Simulation summary

Tl4SiGe3P4 [Cm] by rMS-RPBEl → density of states N(E) averaged over approximately EF ± 0.4 eV 0.051 states/eV per atom
FeMn3Al2 [P4/mmm] by MS-PBEl → density of states N(E) averaged over approximately EF ± 0.4 eV 0.593 states/eV per atom, DOS spin polarization near EF 20.00 %, largest local spin magnetic moment μ_spin 3.349 Bohr magnetons
ScInTe₂ [C2/m, monoclinic] by r2SCAN+SOC → density of states N(E) averaged over approximately EF ± 0.4 eV 0.338 states/eV per atom
W₂TiMoTe₈ [P6̄m2, hexagonal], +0.75% uniaxial strain along [11-20] by rVV10 → density of states N(E) averaged over approximately EF ± 0.4 eV 0.307 states/eV per atom, E_strain 0.382 meV per atom, σ (uniaxial, tension positive) 0.635 GPa
BaSr₂NiS₃O [C2/c, monoclinic] by GGA-PBEsol → density of states N(E) averaged over approximately EF ± 0.4 eV 0.573 states/eV per atom, DOS spin polarization near EF -48.77 %, highest zone-center phonon frequency of the computed cell 411.9 cm⁻¹, largest local spin magnetic moment μ_spin 0.985 Bohr magnetons
VS [P6̄m2, hexagonal] by HSE06 hybrid DFT → density of states N(E) averaged over approximately EF ± 0.4 eV 0.539 states/eV per atom
ScTiGe [P4/nmm] by GGA-PBEsol → density of states N(E) averaged over approximately EF ± 0.4 eV 0.889 states/eV per atom, highest zone-center phonon frequency of the computed cell 309.3 cm⁻¹
In₆SbAs₅ [Cm, monoclinic] by AM05 → density of states N(E) averaged over approximately EF ± 0.4 eV 0.073 states/eV per atom
Pt₄Ge [Cmmm, orthorhombic] by BEEF-vdW → density of states N(E) averaged over approximately EF ± 0.4 eV 0.604 states/eV per atom
In₄Sb₃N [P4̄3m, cubic] by HISS → density of states N(E) averaged over approximately EF ± 0.4 eV 0.270 states/eV per atom
VAu₄ [Fmmm, orthorhombic] by PBEsol+SOC → density of states N(E) averaged over approximately EF ± 0.4 eV 0.687 states/eV per atom
WSe₃ [P2₁/c, monoclinic] by GGA-PBEsol → density of states N(E) averaged over approximately EF ± 0.4 eV 0.405 states/eV per atom
TiMo₃S₂Se₆ [P3m1, trigonal], -4.5% biaxial strain in the (0001) plane, other dimensions held by rVV10 → density of states N(E) averaged over approximately EF ± 0.4 eV 0.256 states/eV per atom, E_strain 56.45 meV per atom, mean in-plane normal stress in the tension-positive convention -10.28 GPa
NiSn4 [Fmmm] by GGA-PBEsol → density of states N(E) averaged over approximately EF ± 0.4 eV 0.462 states/eV per atom, highest zone-center phonon frequency of the computed cell 187.5 cm⁻¹
MgCu₄P₂ [P4₂/mnm, tetragonal] by GGA-PBEsol → density of states N(E) averaged over approximately EF ± 0.4 eV 0.172 states/eV per atom, Hill-averaged shear modulus GH 48.04 GPa, E_VRH 127.7 GPa, elastic stiffness c11 195.2 GPa, elastic stiffness c12 78.57 GPa, elastic stiffness c13 97.22 GPa
WRuNi₂ [Cmmm, orthorhombic] by vdW-DF → density of states N(E) averaged over approximately EF ± 0.4 eV 0.757 states/eV per atom